Simulation summary

Formula & Space group & Case & Functional & Remark & Result \\
\hline
Sc4Os7Ge6 & Im-3m & Mg substituting for Sc, 1 in 8 & DFT-PBEsol & - & density of electronic states g(E) within roughly 0.4 eV on either side of the Fermi level 0.745 states/eV per atom \\
Sc6ZrSe8 & I4/mmm & neutral Se vacancy (6-fold site), 30-atom cell & DFT-r2SCAN & - & density of electronic states g(E) within roughly 0.4 eV on either side of the Fermi level 0.571 states/eV per atom \\
V2MoFe & P4/mmm & Ni substituting for Fe, 1 in 8 & r²SCAN+rVV10 & doubtful: the cells may be in different spin or electronic states, so their differences needn't come from the stated change & density of electronic states g(E) within roughly 0.4 eV on either side of the Fermi level 0.683 states/eV per atom; degree of spin polarisation around E$_F$ 3.71 %; M$_{tot}$ per cell 2.489 μ_B; maximum atom-resolved spin moment 2.363 μ_B \\
Hf1 Y1 Zn2 & P4/mmm, #123 & Hg$_\text{Zn}$, 1 of 16 replaced & r²SCAN+rVV10 & - & density of electronic states g(E) within roughly 0.4 eV on either side of the Fermi level 0.616 states/eV per atom \\
Ag9 Cu3 Sn4 & Pm, #6 & - & SCAN+rVV10 & doubtful & density of electronic states g(E) within roughly 0.4 eV on either side of the Fermi level 0.279 states/eV per atom \\
ordered Hf$_{1.5}$Ti$_{2.5}$CN$_2$ & P1, #1 & - & DFT-PBEsol & - & density of electronic states g(E) within roughly 0.4 eV on either side of the Fermi level 0.349 states/eV per atom; ΔE$_{mix}$ vs. P1 Hf$_4$CN$_2$ and P1 Ti$_4$CN$_2$ 27.23 meV/atom \\
Au4 Ge3 Sr2 Zn1 & P$\bar{4}$m2, #115 & - & DFT-r2SCAN & - & density of electronic states g(E) within roughly 0.4 eV on either side of the Fermi level 0.385 states/eV per atom \\
Al2 Mo5 Ti1 & P$\bar{4}$m2, #115 & - & DFT-HSE06 & - & density of electronic states g(E) within roughly 0.4 eV on either side of the Fermi level 0.418 states/eV per atom \\
Au3 Pt1 & P$\bar{6}$m2, #187 & Co$_\text{Pt}$, 1 of 9 replaced & HISS & doubtful & density of electronic states g(E) within roughly 0.4 eV on either side of the Fermi level 0.329 states/eV per atom \\
Co2 Hf1 Si2 & I4/mmm, #139 & Pt$_\text{Co}$, 1 of 10 replaced & DFT-HSE06 & - & density of electronic states g(E) within roughly 0.4 eV on either side of the Fermi level 0.290 states/eV per atom \\
antiperovskite Sc$_3$InN & - & Lu$_\text{In}$, dopant: Lu, 25% & DFT (LDA) & doubtful: the average over energy may be far from the value at the Fermi level itself, and can even change the other way & density of electronic states g(E) within roughly 0.4 eV on either side of the Fermi level 0.801 states/eV per atom \\
Al3 Ir14 Pt1 & Cmmm, #65 & middle pair & HISS & - & density of electronic states g(E) within roughly 0.4 eV on either side of the Fermi level 0.552 states/eV per atom \\